Compound & Space group & Theory & Mean Bader effective charge Q_B of Bi [e] & Mean Bader effective charge Q_B of Se [e] & Mean Bader effective charge Q_B of Br [e] \\
\hline
orthorhombic bismuth selenobromide & Pnma & r2SCAN+rVV10 & 1.23 & -0.64 & -0.60 \\